1. the gas-phase reaction Hf(NMe2)4 + HF → HfF(NMe2)3 + HNMe2: r²SCAN-D4//PBE0-D3(BJ) (remark: not checked against measurements) reaction enthalpy change, ΔH_rxn (298 K) -122.2 kJ/mol